First-principles data

| formula | space group | case | method | work function φ [eV] | experimental value |
|---|---|---|---|---|---|
| WC-type molybdenum mononitride (11-20) surface | P-6m2, No. 187 | 4.3 Å film | PBE | 4.08 | MoN (phase not stated): work function = 5.33 eV (capacitor top electrode material) |